{"compound": "CsCeTe4", "space_group": "P4/nbm, #125", "system": "U: 5, valence: 3", "method": "r²SCAN+U, with Ce³⁺ and U = 5 eV", "position of the highest occupied 4f level (r2SCAN+U) [eV]": -3.4, "lowest-lying empty 4f level position calculated with r2SCAN + Hubbard U [eV]": 2.6}